Computed values

LaYFe10 (#47)
functional: r2SCAN
average volume per atom: 15.4 Å^3/atom

CoSn4 (#152), Mössbauer signal from 119Sn nuclei
functional: r2SCAN
site-averaged isomer shift δ_IS (CaSnO3 or SnO2 reference): 2.33 mm/s

Ce3YN4 (#65)
functional: r2SCAN
bare conduction-electron plasma energy E_p: 2.93 eV
minimum principal-axis bare plasma energy ħω_p,min: 2.87 eV
energy of the lowest plasmon mode: 12.81 eV
solar absorptance of an opaque sample: 65 %
luminous transmittance T_lum for a 10 nm thin film: 46 %
hyperbolic spectral bandwidth Δ(ħω): 0.00 eV

K2TeSe (#62)
functional: r2SCAN+rVV10
average Bader charge of K: 0.79 e
average Bader charge of Te: -0.59 e
average Bader charge of Se: -0.99 e